| formula | system | functional | remark | result |
|---|---|---|---|---|
| α-cristobalite SiO₂(101) surface with 4.9 single silanol groups per nm² | band of the symmetric N-C stretch of CH3 bonded to N (2 modes per cell) at the reacting site after the step O-H* + HfCp(NMe2)3 → O-Hf(C5H5)(NMe2)2* + HNMe2, slab model with a cell area of 1.6 nm² | PBEsol | the product may have lower forms | mean length of the stretching bonds 1.457 Å |
| clean (1̄11) facet of m-HfO₂ | band of the C-H stretch of CH3 bonded to Si (one mode per cell) at the reacting site after the step SiMe2(NMe2)2 → SiMe2(NMe2)* + NMe2*, slab model with a cell area of 1.3 nm² | r2SCAN+rVV10 | the product may have lower forms | mean length of the stretching bonds 1.095 Å; Cartesian force constant between the bond's two atoms (along the bond) 29.8 eV/Å² |
| a-InGaZnO₄ terminated by OH at an areal density of 6.9 nm⁻² | band of the symmetric N-C stretch of CH2 bonded to C and N (mixed with the C-C stretch of CH3 bonded to C; rock of CH3 bonded to C; the higher in wavenumber of 2 such; one mode per cell) at the reacting site before the step O-SiH2(NEt2)* + H2O → O-SiH2(OH)* + HNEt2 (earlier: SiH2(NEt2)2 binds at O-H and loses NEt2 as HNEt2), slab model with a cell area of 1.2 nm² | PBEsol | one small patch, and a learned potential made the glass | mean length of the stretching bonds 1.470 Å |
| (0001)-oriented β-Si₃N₄ with 6.0 NH₂ and 6.0 NH surface species per nm² | band of the antisymmetric Si-N stretch of NH bonded to two Si (one mode per cell) at the reacting site before the step N-H* + HfCl4 → N-HfCl3* + HCl, slab model with a cell area of 1.5 nm² | rev-vdW-DF2 | - | mean length of the stretching bonds 1.718 Å |
| mixed adlayer of H₂S, SH and H on sphalerite-structure ZnS(110), formed by adsorbing one molecule per top-layer Zn and dissociating a third of the molecules | band of the S-H stretch of SH bonded to Zn (one mode per cell) at the reacting site before the step S-H* + HfCl4 → S-HfCl3* + HCl, slab model with a cell area of 1.2 nm² | rev-vdW-DF2 | - | mean length of the stretching bonds 1.359 Å |
| Ge(100)-(2×1), with one SH and one H on each dimer, and every SH on the same side of the row | band of the antisymmetric C-H stretch of CH3 bonded to Si (6 modes per cell) at the reacting site after the step S-H* + SiMe3(NMe2) → S-SiMe3* + HNMe2, 1.3 nm² cell | rev-vdW-DF2 | the product may have lower forms | mean length of the stretching bonds 1.102 Å |
| hydroxylated alpha-Al₂O₃ (11̄02) carrying 4.1 × 10¹⁴ terminal and 4.1 × 10¹⁴ bridging OH per cm² | band of the O-H stretch of OH bonded to three Al (one mode per cell) at the reacting site after the step O-H* + HfCl4 → O-HfCl3* + HCl, slab model with a cell area of 1.2 nm² | rev-vdW-DF2 | the product may have lower forms | mean length of the stretching bonds 0.975 Å |
| H-saturated Si(100)-2×1 (two H per dimer, one on each Si) | band of the antisymmetric Si-O stretch of O bonded to C and Si (mixed with the O-C stretch of CH3 bonded to O; one mode per cell) at the reacting site after the step Si-H* + SiPh(OMe)3 → Si-SiPh(OMe)2* + MeOH, slab model with a cell area of 1.2 nm² | rev-vdW-DF2 | the product may have lower forms | mean length of the stretching bonds 1.658 Å |
| bare Al(111) | band of the Al-Cl stretch of Cl bonded to Al (one mode per cell) at the reacting site after the step MoCl4* → MoCl3* + Cl* (earlier: MoCl5 dissociates at its bond to Cl), 1.1 nm² cell | PBEsol | the product may have lower forms | mean length of the stretching bonds 2.117 Å |
| bixbyite Y₂O₃(111) hydroxylated to 3.1 bridging OH groups per nm² | band of the Si-O stretch of O bonded to Si and two Y (one mode per cell) at the reacting site after the step O-H* + SiMe3(NMe2) → O-SiMe3* + HNMe2, slab model with a cell area of 1.9 nm² | rev-vdW-DF2 | the product may have lower forms | mean length of the stretching bonds 1.644 Å |
| bare (110)-oriented Mo | band of the antisymmetric W-F stretch of F bonded to Mo and W (the higher in wavenumber of 2 such; one mode per cell) at the reacting site before the step WF4* → WF3* + F* (earlier: WF6 dissociates at its bond to F, then the fragment gives F to the face), slab model with a cell area of 1.1 nm² | r2SCAN+rVV10 | - | mean length of the stretching bonds 1.956 Å; Cartesian force constant between the bond's two atoms (along the bond) 14.6 eV/Å² |
| bare Ir(111) | band of the symmetric Ga-C stretch of CH3 bonded to Ga (one mode per cell) at the reacting site after the step GaMe3 → GaMe2* + Me*, 1.0 nm² cell | PBEsol | the product may have lower forms | mean length of the stretching bonds 1.986 Å |
| GaN(10-10), with one NH2 on each top Ga and one H on each top N | band of the antisymmetric N-H stretch of hydrogen-bonded NH2 bonded to Ga (one mode per cell) at the reacting site after the step N-H* + SiMe3(NMe2) → N-SiMe3* + HNMe2, 1.0 nm² cell | rev-vdW-DF2 | the product may have lower forms | mean length of the stretching bonds 1.023 Å |
| clean (001) facet of m-WO₃ | band of the antisymmetric Mo-O stretch of O bonded to Mo and W (mixed with the W-O stretch of O bonded to Mo and W; one mode per cell) at the reacting site after the step MoO2Cl2 → MoO2Cl* + Cl*, slab model with a cell area of 1.1 nm² | rev-vdW-DF2 | the product may have lower forms | mean length of the stretching bonds 1.823 Å |
| bare (0001)-oriented Ru | band of the antisymmetric Ru-B stretch of B bonded to three Ru (the lower in wavenumber of 2 such; one mode per cell) at the reacting site after the step BH3 → BH2* + H*, slab model with a cell area of 1.0 nm² | r2SCAN+rVV10 | the product may have lower forms | mean length of the stretching bonds 2.093 Å; Cartesian force constant between the bond's two atoms (along the bond) 6.6 eV/Å² |